Calculated properties

Within the relaxation of a second structure type (r2SCAN+rVV10), chalcopyrite LiInS2 [I-42d] is found to have a DFT bandgap difference (α-NaFeO₂ type minus original structure) of -0.57 eV and a volumetric change ΔV/V on adopting the α-NaFeO₂ structure type of -17.5 %.

SnGeAs2 [I-42d] was studied in the relaxation of a second structure type (r2SCAN), where its DFT bandgap difference (α-NaFeO₂ type minus original structure) equals 0.00 eV and its volumetric change ΔV/V on adopting the α-NaFeO₂ structure type equals -15.9 %.

chalcopyrite ZnGeSb₂ was studied in the relaxation of a second structure type (r2SCAN), where its DFT bandgap difference (α-NaFeO₂ type minus original structure) equals -0.14 eV and its volumetric change ΔV/V on adopting the α-NaFeO₂ structure type equals -18.7 %.

Within the relaxation of a second structure type (r2SCAN+rVV10), NaAlO2 [P41212] is found to have a DFT bandgap difference (α-NaFeO₂ type minus original structure) of 1.53 eV and a volumetric change ΔV/V on adopting the α-NaFeO₂ structure type of -24.2 %.

Within the relaxation of a second structure type (r2SCAN), tetragonal CuGeTe₂ [I-42d] is found to have a DFT bandgap difference (α-NaFeO₂ type minus original structure) of 0.00 eV and a volumetric change ΔV/V on adopting the α-NaFeO₂ structure type of -21.7 %.